First-principles data

Task: estimate the DFT (r2SCAN) result for tetragonal Zr4Ru5Al intermetallic (P4/mmm, #123).
Answer: volume 16.6 Å³ per atom